{"formula": "Ti₄FeAu₃", "sg": "#123", "xc": "PBEsol+DMFT", "maximum long-time d-shell magnetic moment in the paramagnetic phase [μ_B]": 0.479, "highest instantaneous on-site magnetic moment of the d electrons [μ_B]": 1.736, "QP mass enhancement": 1.384}